Relaxed structures from a DFT study of IrCl3 adsorbed on Ir(111) precovered with 7.8 Si per nm²

They can include metastable forms and reference structures, such as a clean host or a free molecule. Learned potentials proposed many of the starting structures, and made any amorphous part.

A slab (Cl3Ir97Si8), relaxed in rev-vdW-DF2 with the first 64 atoms held:
108
Lattice="10.9144 0 0 -5.4572 9.4522 0 0 0 30" pbc="T T F"
Ir 1.364 0.788 6
Ir 4.093 0.788 6
Ir 6.822 0.788 6
Ir 9.55 0.788 6
Ir 0 3.151 6
Ir 2.729 3.151 6
Ir 5.457 3.151 6
Ir 8.186 3.151 6
Ir -1.364 5.514 6
Ir 1.364 5.514 6
Ir 4.093 5.514 6
Ir 6.822 5.514 6
Ir -2.729 7.877 6
Ir 0 7.877 6
Ir 2.729 7.877 6
Ir 5.457 7.877 6
Ir 0 0 8.228
Ir 2.729 0 8.228
Ir 5.457 0 8.228
Ir 8.186 0 8.228
Ir -1.364 2.363 8.228
Ir 1.364 2.363 8.228
Ir 4.093 2.363 8.228
Ir 6.822 2.363 8.228
Ir -2.729 4.726 8.228
Ir 0 4.726 8.228
Ir 2.729 4.726 8.228
Ir 5.457 4.726 8.228
Ir -4.093 7.089 8.228
Ir -1.364 7.089 8.228
Ir 1.364 7.089 8.228
Ir 4.093 7.089 8.228
Ir 0 1.575 10.456
Ir 2.729 1.575 10.456
Ir 5.457 1.575 10.456
Ir 8.186 1.575 10.456
Ir -1.364 3.938 10.456
Ir 1.364 3.938 10.456
Ir 4.093 3.938 10.456
Ir 6.822 3.938 10.456
Ir -2.729 6.301 10.456
Ir 0 6.301 10.456
Ir 2.729 6.301 10.456
Ir 5.457 6.301 10.456
Ir -4.093 8.665 10.456
Ir -1.364 8.665 10.456
Ir 1.364 8.665 10.456
Ir 4.093 8.665 10.456
Ir 1.364 0.788 12.684
Ir 4.093 0.788 12.684
Ir 6.822 0.788 12.684
Ir 9.55 0.788 12.684
Ir 0 3.151 12.684
Ir 2.729 3.151 12.684
Ir 5.457 3.151 12.684
Ir 8.186 3.151 12.684
Ir -1.364 5.514 12.684
Ir 1.364 5.514 12.684
Ir 4.093 5.514 12.684
Ir 6.822 5.514 12.684
Ir -2.729 7.877 12.684
Ir 0 7.877 12.684
Ir 2.729 7.877 12.684
Ir 5.457 7.877 12.684
Ir 0.013 0.002 14.888
Ir 5.465 0.002 14.918
Ir -1.333 2.371 14.871
Ir 1.375 2.368 14.878
Ir 4.098 2.35 14.899
Ir 6.817 2.373 14.885
Ir -0.015 4.721 14.919
Ir 2.726 4.72 14.914
Ir 5.45 4.735 14.887
Ir 8.191 4.715 14.908
Ir -4.08 7.082 14.914
Ir -1.36 7.067 14.919
Ir 1.368 7.088 14.899
Ir 4.098 7.081 14.898
Ir -2.725 9.44 14.891
Ir 2.722 9.439 14.878
Ir 8.188 1.555 17.022
Ir 0.054 1.541 17.113
Ir 1.354 3.926 17.138
Ir 6.782 3.94 17.096
Ir 0.035 6.291 17.13
Ir 5.488 6.292 17.146
Ir -4.098 8.661 17.134
Ir 4.116 8.676 17.096
Ir 2.721 1.579 17.158
Ir 4.124 3.928 17.164
Ir 2.706 6.303 17.208
Ir -1.338 8.649 17.169
Ir 1.372 8.653 17.172
Ir 5.49 1.58 17.302
Ir -1.307 3.88 17.319
Ir -2.743 6.307 17.251
Si 7.033 0.764 18.939
Si 9.626 1.984 18.939
Si 8.058 4.606 18.898
Si 4.169 7.226 18.923
Si 2.623 4.669 19.011
Si -1.186 7.078 19.026
Si -2.802 9.394 19
Si 4.042 2.366 19.07
Ir 8.277 1.384 20.724
Cl 7.659 3.711 20.919
Cl 3.646 8.639 20.947
Cl 6.77 0.948 22.488

A slab (Cl3Ir97Si8), relaxed in rev-vdW-DF2 with the first 64 atoms held:
108
Lattice="10.9144 0 0 -5.4572 9.4522 0 0 0 30" pbc="T T F"
Ir 1.364 0.788 6
Ir 4.093 0.788 6
Ir 6.822 0.788 6
Ir 9.55 0.788 6
Ir 0 3.151 6
Ir 2.729 3.151 6
Ir 5.457 3.151 6
Ir 8.186 3.151 6
Ir -1.364 5.514 6
Ir 1.364 5.514 6
Ir 4.093 5.514 6
Ir 6.822 5.514 6
Ir -2.729 7.877 6
Ir 0 7.877 6
Ir 2.729 7.877 6
Ir 5.457 7.877 6
Ir 0 0 8.228
Ir 2.729 0 8.228
Ir 5.457 0 8.228
Ir 8.186 0 8.228
Ir -1.364 2.363 8.228
Ir 1.364 2.363 8.228
Ir 4.093 2.363 8.228
Ir 6.822 2.363 8.228
Ir -2.729 4.726 8.228
Ir 0 4.726 8.228
Ir 2.729 4.726 8.228
Ir 5.457 4.726 8.228
Ir -4.093 7.089 8.228
Ir -1.364 7.089 8.228
Ir 1.364 7.089 8.228
Ir 4.093 7.089 8.228
Ir 0 1.575 10.456
Ir 2.729 1.575 10.456
Ir 5.457 1.575 10.456
Ir 8.186 1.575 10.456
Ir -1.364 3.938 10.456
Ir 1.364 3.938 10.456
Ir 4.093 3.938 10.456
Ir 6.822 3.938 10.456
Ir -2.729 6.301 10.456
Ir 0 6.301 10.456
Ir 2.729 6.301 10.456
Ir 5.457 6.301 10.456
Ir -4.093 8.665 10.456
Ir -1.364 8.665 10.456
Ir 1.364 8.665 10.456
Ir 4.093 8.665 10.456
Ir 1.364 0.788 12.684
Ir 4.093 0.788 12.684
Ir 6.822 0.788 12.684
Ir 9.55 0.788 12.684
Ir 0 3.151 12.684
Ir 2.729 3.151 12.684
Ir 5.457 3.151 12.684
Ir 8.186 3.151 12.684
Ir -1.364 5.514 12.684
Ir 1.364 5.514 12.684
Ir 4.093 5.514 12.684
Ir 6.822 5.514 12.684
Ir -2.729 7.877 12.684
Ir 0 7.877 12.684
Ir 2.729 7.877 12.684
Ir 5.457 7.877 12.684
Ir 0.014 0.002 14.888
Ir 5.465 0.002 14.918
Ir -1.333 2.371 14.871
Ir 1.375 2.368 14.878
Ir 4.098 2.35 14.899
Ir 6.817 2.374 14.885
Ir -0.015 4.72 14.919
Ir 2.726 4.72 14.914
Ir 5.45 4.735 14.888
Ir 8.191 4.715 14.908
Ir -4.08 7.082 14.914
Ir -1.36 7.067 14.919
Ir 1.369 7.087 14.898
Ir 4.099 7.081 14.898
Ir -2.725 9.44 14.891
Ir 2.722 9.438 14.878
Ir 8.188 1.555 17.021
Ir 0.055 1.54 17.113
Ir 1.354 3.926 17.138
Ir 6.782 3.939 17.096
Ir 0.035 6.29 17.13
Ir 5.488 6.292 17.146
Ir -4.098 8.661 17.134
Ir 4.117 8.676 17.096
Ir 2.721 1.579 17.158
Ir 4.124 3.928 17.165
Ir 2.706 6.303 17.208
Ir -1.338 8.649 17.17
Ir 1.373 8.653 17.172
Ir 5.49 1.579 17.302
Ir -1.307 3.88 17.319
Ir -2.743 6.307 17.252
Si 7.033 0.765 18.938
Si 9.625 1.982 18.939
Si 8.058 4.606 18.898
Si 4.169 7.226 18.924
Si 2.623 4.669 19.011
Si -1.185 7.077 19.026
Si -2.802 9.394 19
Si 4.042 2.365 19.07
Ir 8.274 1.384 20.725
Cl 7.659 3.713 20.918
Cl 3.642 8.638 20.947
Cl 6.777 0.955 22.497

A slab (Cl3Ir97Si8), relaxed in rev-vdW-DF2 with the first 64 atoms held:
108
Lattice="10.9144 0 0 -5.4572 9.4522 0 0 0 30" pbc="T T F"
Ir 1.364 0.788 6
Ir 4.093 0.788 6
Ir 6.822 0.788 6
Ir 9.55 0.788 6
Ir 0 3.151 6
Ir 2.729 3.151 6
Ir 5.457 3.151 6
Ir 8.186 3.151 6
Ir -1.364 5.514 6
Ir 1.364 5.514 6
Ir 4.093 5.514 6
Ir 6.822 5.514 6
Ir -2.729 7.877 6
Ir 0 7.877 6
Ir 2.729 7.877 6
Ir 5.457 7.877 6
Ir 0 0 8.228
Ir 2.729 0 8.228
Ir 5.457 0 8.228
Ir 8.186 0 8.228
Ir -1.364 2.363 8.228
Ir 1.364 2.363 8.228
Ir 4.093 2.363 8.228
Ir 6.822 2.363 8.228
Ir -2.729 4.726 8.228
Ir 0 4.726 8.228
Ir 2.729 4.726 8.228
Ir 5.457 4.726 8.228
Ir -4.093 7.089 8.228
Ir -1.364 7.089 8.228
Ir 1.364 7.089 8.228
Ir 4.093 7.089 8.228
Ir 0 1.575 10.456
Ir 2.729 1.575 10.456
Ir 5.457 1.575 10.456
Ir 8.186 1.575 10.456
Ir -1.364 3.938 10.456
Ir 1.364 3.938 10.456
Ir 4.093 3.938 10.456
Ir 6.822 3.938 10.456
Ir -2.729 6.301 10.456
Ir 0 6.301 10.456
Ir 2.729 6.301 10.456
Ir 5.457 6.301 10.456
Ir -4.093 8.665 10.456
Ir -1.364 8.665 10.456
Ir 1.364 8.665 10.456
Ir 4.093 8.665 10.456
Ir 1.364 0.788 12.684
Ir 4.093 0.788 12.684
Ir 6.822 0.788 12.684
Ir 9.55 0.788 12.684
Ir 0 3.151 12.684
Ir 2.729 3.151 12.684
Ir 5.457 3.151 12.684
Ir 8.186 3.151 12.684
Ir -1.364 5.514 12.684
Ir 1.364 5.514 12.684
Ir 4.093 5.514 12.684
Ir 6.822 5.514 12.684
Ir -2.729 7.877 12.684
Ir 0 7.877 12.684
Ir 2.729 7.877 12.684
Ir 5.457 7.877 12.684
Ir 4.103 2.346 14.879
Ir -1.344 2.357 14.883
Ir 1.382 2.362 14.896
Ir 6.831 2.372 14.852
Ir -2.728 4.723 14.897
Ir -0.001 4.726 14.879
Ir 2.731 4.709 14.902
Ir 5.456 4.745 14.897
Ir -1.345 7.083 14.906
Ir 1.378 7.095 14.935
Ir 4.095 7.088 14.905
Ir 6.822 7.083 14.897
Ir -2.739 9.448 14.894
Ir 0 9.437 14.911
Ir 2.736 9.443 14.896
Ir 5.445 9.446 14.906
Ir 0.039 1.564 17.115
Ir 5.507 1.58 17.058
Ir 8.166 1.621 17.074
Ir 1.34 3.919 17.116
Ir 4.134 3.929 17.146
Ir 6.805 3.928 17.121
Ir -2.734 6.308 17.139
Ir 0.009 6.282 17.142
Ir -4.11 8.643 17.115
Ir 2.701 1.546 17.234
Ir -1.33 3.951 17.194
Ir 2.705 6.258 17.184
Ir 5.504 6.287 17.157
Ir -1.364 8.636 17.228
Ir 1.345 8.687 17.256
Ir 4.112 8.687 17.289
Si 4.261 2.287 18.881
Si 4.125 6.983 18.92
Si 8.252 0.323 18.986
Si -1.191 2.355 18.988
Si 2.622 4.528 18.998
Si 8.049 4.78 18.957
Si -0.077 7.714 19.008
Si -2.911 9.291 19.019
Ir 1.262 8.88 20.469
Cl 5.234 1.383 20.691
Cl 3.022 7.325 20.894
Cl 0.725 8.604 22.708

A slab (Cl3Ir97Si8), relaxed in rev-vdW-DF2 with the first 64 atoms held:
108
Lattice="10.9144 0 0 -5.4572 9.4522 0 0 0 30" pbc="T T F"
Ir 1.364 0.788 6
Ir 4.093 0.788 6
Ir 6.822 0.788 6
Ir 9.55 0.788 6
Ir 0 3.151 6
Ir 2.729 3.151 6
Ir 5.457 3.151 6
Ir 8.186 3.151 6
Ir -1.364 5.514 6
Ir 1.364 5.514 6
Ir 4.093 5.514 6
Ir 6.822 5.514 6
Ir -2.729 7.877 6
Ir 0 7.877 6
Ir 2.729 7.877 6
Ir 5.457 7.877 6
Ir 0 0 8.228
Ir 2.729 0 8.228
Ir 5.457 0 8.228
Ir 8.186 0 8.228
Ir -1.364 2.363 8.228
Ir 1.364 2.363 8.228
Ir 4.093 2.363 8.228
Ir 6.822 2.363 8.228
Ir -2.729 4.726 8.228
Ir 0 4.726 8.228
Ir 2.729 4.726 8.228
Ir 5.457 4.726 8.228
Ir -4.093 7.089 8.228
Ir -1.364 7.089 8.228
Ir 1.364 7.089 8.228
Ir 4.093 7.089 8.228
Ir 0 1.575 10.456
Ir 2.729 1.575 10.456
Ir 5.457 1.575 10.456
Ir 8.186 1.575 10.456
Ir -1.364 3.938 10.456
Ir 1.364 3.938 10.456
Ir 4.093 3.938 10.456
Ir 6.822 3.938 10.456
Ir -2.729 6.301 10.456
Ir 0 6.301 10.456
Ir 2.729 6.301 10.456
Ir 5.457 6.301 10.456
Ir -4.093 8.665 10.456
Ir -1.364 8.665 10.456
Ir 1.364 8.665 10.456
Ir 4.093 8.665 10.456
Ir 1.364 0.788 12.684
Ir 4.093 0.788 12.684
Ir 6.822 0.788 12.684
Ir 9.55 0.788 12.684
Ir 0 3.151 12.684
Ir 2.729 3.151 12.684
Ir 5.457 3.151 12.684
Ir 8.186 3.151 12.684
Ir -1.364 5.514 12.684
Ir 1.364 5.514 12.684
Ir 4.093 5.514 12.684
Ir 6.822 5.514 12.684
Ir -2.729 7.877 12.684
Ir 0 7.877 12.684
Ir 2.729 7.877 12.684
Ir 5.457 7.877 12.684
Ir 0.014 0.015 14.882
Ir 5.456 0.005 14.886
Ir 8.169 0.012 14.869
Ir 1.381 2.374 14.892
Ir 4.106 2.358 14.915
Ir 6.846 2.36 14.92
Ir 9.555 2.351 14.912
Ir -0.005 4.716 14.913
Ir 2.729 4.718 14.895
Ir 5.46 4.722 14.898
Ir 8.188 4.71 14.918
Ir -4.088 7.092 14.918
Ir -1.356 7.076 14.895
Ir 1.363 7.093 14.89
Ir 4.115 7.071 14.88
Ir -2.722 9.439 14.894
Ir 4.126 8.635 17.021
Ir 0.064 1.568 17.106
Ir 5.488 1.561 17.141
Ir 6.806 3.933 17.138
Ir 0.03 6.29 17.134
Ir 2.725 6.322 17.087
Ir 1.321 8.635 17.106
Ir 2.716 1.567 17.159
Ir -1.331 3.943 17.239
Ir 1.355 3.932 17.151
Ir 4.141 3.94 17.216
Ir -2.735 6.29 17.178
Ir 5.472 6.299 17.169
Ir -1.343 8.659 17.17
Ir 8.154 1.536 17.306
Ir -4.107 8.666 17.284
Si -1.205 2.256 18.902
Si 2.697 4.879 18.906
Si 2.698 9.098 18.877
Si 4.219 2.292 19.011
Si 8.04 4.711 19.029
Si -1.247 7.015 19.006
Si 5.276 7.864 18.985
Si 2.783 0.005 19.063
Ir 3.822 8.473 20.725
Cl 10.051 1.309 20.924
Cl 3.112 6.227 20.904
Cl 2.345 8.979 22.481

A slab (Cl3Ir97Si8), relaxed in rev-vdW-DF2 with the first 64 atoms held:
108
Lattice="10.9144 0 0 -5.4572 9.4522 0 0 0 30" pbc="T T F"
Ir 1.364 0.788 6
Ir 4.093 0.788 6
Ir 6.822 0.788 6
Ir 9.55 0.788 6
Ir 0 3.151 6
Ir 2.729 3.151 6
Ir 5.457 3.151 6
Ir 8.186 3.151 6
Ir -1.364 5.514 6
Ir 1.364 5.514 6
Ir 4.093 5.514 6
Ir 6.822 5.514 6
Ir -2.729 7.877 6
Ir 0 7.877 6
Ir 2.729 7.877 6
Ir 5.457 7.877 6
Ir 0 0 8.228
Ir 2.729 0 8.228
Ir 5.457 0 8.228
Ir 8.186 0 8.228
Ir -1.364 2.363 8.228
Ir 1.364 2.363 8.228
Ir 4.093 2.363 8.228
Ir 6.822 2.363 8.228
Ir -2.729 4.726 8.228
Ir 0 4.726 8.228
Ir 2.729 4.726 8.228
Ir 5.457 4.726 8.228
Ir -4.093 7.089 8.228
Ir -1.364 7.089 8.228
Ir 1.364 7.089 8.228
Ir 4.093 7.089 8.228
Ir 0 1.575 10.456
Ir 2.729 1.575 10.456
Ir 5.457 1.575 10.456
Ir 8.186 1.575 10.456
Ir -1.364 3.938 10.456
Ir 1.364 3.938 10.456
Ir 4.093 3.938 10.456
Ir 6.822 3.938 10.456
Ir -2.729 6.301 10.456
Ir 0 6.301 10.456
Ir 2.729 6.301 10.456
Ir 5.457 6.301 10.456
Ir -4.093 8.665 10.456
Ir -1.364 8.665 10.456
Ir 1.364 8.665 10.456
Ir 4.093 8.665 10.456
Ir 1.364 0.788 12.684
Ir 4.093 0.788 12.684
Ir 6.822 0.788 12.684
Ir 9.55 0.788 12.684
Ir 0 3.151 12.684
Ir 2.729 3.151 12.684
Ir 5.457 3.151 12.684
Ir 8.186 3.151 12.684
Ir -1.364 5.514 12.684
Ir 1.364 5.514 12.684
Ir 4.093 5.514 12.684
Ir 6.822 5.514 12.684
Ir -2.729 7.877 12.684
Ir 0 7.877 12.684
Ir 2.729 7.877 12.684
Ir 5.457 7.877 12.684
Ir 0.005 0.006 14.895
Ir -1.346 2.353 14.89
Ir 1.366 2.369 14.921
Ir 4.096 2.352 14.893
Ir 6.825 2.366 14.89
Ir -2.731 4.73 14.893
Ir 0.006 4.731 14.895
Ir 2.731 4.71 14.898
Ir 5.455 4.729 14.888
Ir -4.071 7.088 14.92
Ir -1.359 7.075 14.903
Ir 1.379 7.094 14.877
Ir 4.107 7.082 14.91
Ir -2.729 9.441 14.912
Ir -0.003 9.448 14.895
Ir 2.729 9.445 14.891
Ir 5.494 1.562 17.125
Ir 8.18 1.584 17.105
Ir -1.331 3.899 17.09
Ir 6.778 3.908 17.1
Ir 0.065 6.294 17.096
Ir 2.717 6.298 17.142
Ir 5.483 6.292 17.139
Ir -4.112 8.663 17.134
Ir 1.348 8.651 17.128
Ir 0.002 1.575 17.173
Ir 2.722 1.563 17.183
Ir 4.116 3.931 17.173
Ir -1.329 8.68 17.189
Ir 4.136 8.67 17.19
Ir 1.345 3.952 17.322
Ir -2.759 6.282 17.276
Si 8.105 0.087 18.916
Si 8.074 4.485 18.889
Si -1.205 7.031 18.875
Si 4.225 2.272 18.999
Si 4.208 7.053 19.003
Si -2.845 9.406 19.018
Si 0.025 2.994 19.087
Si 2.812 4.779 19.057
Ir -1.542 3.839 20.578
Cl 1.046 2.36 20.897
Cl -0.762 6.057 20.893
Cl 8.405 1.83 21.085

A slab (Ir96Si8), relaxed in rev-vdW-DF2 with the first 64 atoms held:
104
Lattice="10.9144 0 0 -5.4572 9.4522 0 0 0 30" pbc="T T F"
Ir 1.364 0.788 6
Ir 4.093 0.788 6
Ir 6.822 0.788 6
Ir 9.55 0.788 6
Ir 0 3.151 6
Ir 2.729 3.151 6
Ir 5.457 3.151 6
Ir 8.186 3.151 6
Ir -1.364 5.514 6
Ir 1.364 5.514 6
Ir 4.093 5.514 6
Ir 6.822 5.514 6
Ir -2.729 7.877 6
Ir 0 7.877 6
Ir 2.729 7.877 6
Ir 5.457 7.877 6
Ir 0 0 8.228
Ir 2.729 0 8.228
Ir 5.457 0 8.228
Ir 8.186 0 8.228
Ir -1.364 2.363 8.228
Ir 1.364 2.363 8.228
Ir 4.093 2.363 8.228
Ir 6.822 2.363 8.228
Ir -2.729 4.726 8.228
Ir 0 4.726 8.228
Ir 2.729 4.726 8.228
Ir 5.457 4.726 8.228
Ir -4.093 7.089 8.228
Ir -1.364 7.089 8.228
Ir 1.364 7.089 8.228
Ir 4.093 7.089 8.228
Ir 0 1.575 10.456
Ir 2.729 1.575 10.456
Ir 5.457 1.575 10.456
Ir 8.186 1.575 10.456
Ir -1.364 3.938 10.456
Ir 1.364 3.938 10.456
Ir 4.093 3.938 10.456
Ir 6.822 3.938 10.456
Ir -2.729 6.301 10.456
Ir 0 6.301 10.456
Ir 2.729 6.301 10.456
Ir 5.457 6.301 10.456
Ir -4.093 8.665 10.456
Ir -1.364 8.665 10.456
Ir 1.364 8.665 10.456
Ir 4.093 8.665 10.456
Ir 1.364 0.788 12.684
Ir 4.093 0.788 12.684
Ir 6.822 0.788 12.684
Ir 9.55 0.788 12.684
Ir 0 3.151 12.684
Ir 2.729 3.151 12.684
Ir 5.457 3.151 12.684
Ir 8.186 3.151 12.684
Ir -1.364 5.514 12.684
Ir 1.364 5.514 12.684
Ir 4.093 5.514 12.684
Ir 6.822 5.514 12.684
Ir -2.729 7.877 12.684
Ir 0 7.877 12.684
Ir 2.729 7.877 12.684
Ir 5.457 7.877 12.684
Ir 5.466 -0.001 14.914
Ir -1.348 2.358 14.882
Ir 1.37 2.362 14.887
Ir 4.091 2.354 14.886
Ir 6.831 2.361 14.914
Ir 0.004 4.725 14.89
Ir 2.733 4.717 14.901
Ir 5.456 4.723 14.881
Ir 8.183 4.715 14.898
Ir -4.087 7.093 14.892
Ir -1.352 7.077 14.902
Ir 1.367 7.076 14.868
Ir 4.103 7.079 14.901
Ir -2.727 9.441 14.892
Ir 2.725 9.445 14.902
Ir 5.457 9.448 14.893
Ir 0.027 1.564 17.133
Ir 1.35 3.933 17.128
Ir 6.807 3.952 17.133
Ir 0.045 6.295 17.124
Ir 5.505 6.283 17.126
Ir -4.109 8.665 17.135
Ir 1.378 8.661 17.131
Ir 4.116 8.669 17.14
Ir 2.713 1.577 17.156
Ir 5.497 1.573 17.216
Ir 8.191 1.551 17.194
Ir -1.325 3.934 17.163
Ir 4.132 3.927 17.161
Ir -2.743 6.301 17.172
Ir 2.713 6.313 17.172
Ir -1.337 8.649 17.18
Si 4.228 7.121 18.945
Si 6.873 0.649 19.028
Si -1.249 2.309 18.992
Si 4.085 2.346 19.037
Si 2.633 4.695 18.986
Si 8.12 4.67 18.995
Si -1.248 7.004 18.996
Si -2.809 9.398 18.995
